{"compound": "(110)-oriented CuNi3 surface", "space_group": "#123", "system": "d_slab = 3.5 Å", "method": "r2SCAN+SOC", "work function φ [eV]": 4.9}
{"compound": "CoCu3Al4", "space_group": "P4/mmm", "system": "(110) surface, 6.2 Å film", "method": "HSE06 hybrid DFT", "calculated band gap E_g [eV]": 0.0}
{"compound": "NdTeCl", "space_group": "#129", "method": "DFT (PBEsol)", "DOS near E_F (about ±0.2 eV) [states/eV per atom]": 1.604, "spin polarization around the Fermi energy [%]": 91.90, "maximum spin magnetic moment on a single atom [μ_B]": 2.977}
{"compound": "L21 AlCu2Ti", "method": "LDA (VWN)", "DOS near E_F (about ±0.4 eV) [states/eV per atom]": 0.458}
{"compound": "ScAg8", "space_group": "I4/mmm", "system": "(110) surface, 12.2 Å film", "method": "HISS", "work function φ [eV]": 4.0}
{"compound": "BaIn2Te4", "space_group": "I422", "system": "neutral Te vacancy, 28-atom cell", "method": "HSE06 hybrid DFT", "average outward displacement of the defect's nearest neighbors [Å]": -0.267, "maximum host-atom displacement Δr_max [Å]": 0.357}
{"compound": "Zn6Ni5Ir", "space_group": "#65", "method": "r2SCAN meta-GGA", "DOS near E_F (about ±0.4 eV) [states/eV per atom]": 0.373}
{"compound": "Nb2Si3C5", "space_group": "P3m1", "system": "neutral C vacancy (site 1 of 5), 40-atom cell", "method": "DFT (PBEsol)", "DOS near E_F (about ±0.4 eV) [states/eV per atom]": 0.332}
{"compound": "ReMo2S4Se2", "space_group": "#8", "method": "r2SCAN+D3(BJ)", "cell parameter a [Å]": 12.59, "lattice parameter b [Å]": 3.238, "unit-cell parameter c [Å]": 9.667, "ρ_calc [g cm⁻³]": 6.531, "mean NN distance [Å]": 2.414, "lattice angle β of the conventional cell [°]": 121.0}
{"compound": "(11-20)-oriented VTa2O6 surface", "space_group": "#162", "system": "d_slab = 5.2 Å", "method": "HSE12s", "E_vac − E_CBM [eV]": 3.9}
{"compound": "rubidium copper trichloride", "space_group": "#139", "method": "DFT-LDA", "calculated band gap E_g [eV]": 0.0}
{"compound": "In2BaSb", "space_group": "#99", "system": "V_In⁰ defect, 32-atom supercell, elemental reference states", "method": "r2SCAN meta-GGA", "formation energy E_f [eV]": 0.5}
{"compound": "RhPtPd4", "system": "(001) film, about 13 Å thick (on the ordered crystal's own axes), with Ag for the outermost Pd", "method": "DFT (PBEsol)", "spin polarization around the Fermi energy [%]": -3.82}
{"compound": "SrIn2N2", "space_group": "P63/mmc", "method": "PET-MAD-S 1.6+D3(BJ) (machine-learned potential)", "bulk elastic modulus [GPa]": 97}
{"compound": "Hf2TaS4Se2", "space_group": "P3m1", "system": "Y substituting for Ta, 1 in 4", "method": "rVV10", "DOS near E_F (about ±0.4 eV) [states/eV per atom]": 0.224}
{"compound": "Ce2TeSeCl2", "space_group": "#99", "method": "GAM", "calculated band gap E_g [eV]": 0.0}
{"compound": "(010)-oriented ZnCaBa surface", "space_group": "#12", "system": "d_slab = 8.9 Å", "method": "r2SCAN meta-GGA", "DOS near E_F (about ±0.2 eV) [states/eV per atom]": 1.029}
{"compound": "(110)-oriented WNbGe4 surface", "space_group": "#12", "system": "d_slab = 12.4 Å", "method": "DFT (PBEsol)", "work function φ [eV]": 4.9}
{"compound": "Ta4Pt", "space_group": "I4/m", "method": "rVV10", "DOS near E_F (about ±0.4 eV) [states/eV per atom]": 0.762}
{"compound": "Ge2PtS2Te2", "space_group": "C2/m", "system": "sheet, 3 layers", "method": "rVV10", "E_vac − E_CBM [eV]": 5.6}
{"compound": "MoZrO5", "space_group": "#15", "method": "PET-OMat-S (machine-learned potential)", "remark": "doubtful: it relaxed to a cell whose proportions differ from the given one's by over 8%", "Hill-averaged shear modulus G_H [GPa]": 17.69, "Young's modulus (Voigt–Reuss–Hill average) [GPa]": 47.80, "VRH Poisson's ratio": 0.351}
{"compound": "Al3Ca4Si", "space_group": "#25", "system": "Zn_Si defect, substitution level 1/4", "method": "HSE06 hybrid DFT", "DOS near E_F (about ±0.4 eV) [states/eV per atom]": 0.424}
{"compound": "magnesium molybdate", "space_group": "#15", "system": "F_O defect (2-fold site), substitution level 1/24", "method": "HSE06+D3(BJ)", "calculated ε(lowest unoccupied) − ε(highest occupied) [eV]": 2.258, "net magnetic moment of the simulation cell (spin only) [μ_B]": 1, "maximum spin magnetic moment on a single atom [μ_B]": 0.513}
{"compound": "(11-20)-oriented SnSrTeO6 surface", "space_group": "#149", "system": "d_slab = 5.3 Å", "method": "HSE06 hybrid DFT", "E_vac − E_CBM [eV]": 3.5}